DFT results

DFT (r2SCAN) predicts that YPt2Ga3 (space group Cmmm) has a cell volume per atom of 17.5 Å3/atom. DFT (PBE) predicts that F3 Nb1 (space group Pm3̄m, No. 221) has a cell volume per atom of 18.0 Å3/atom. DFT (r2SCAN) gives KCuIO5 (space group C2/c) a cell volume per atom of 14.9 Å3/atom. DFT (r2SCAN) gives Ir3Ge7 (space group Im-3m) (no spin) a cell volume per atom of 16.5 Å3/atom.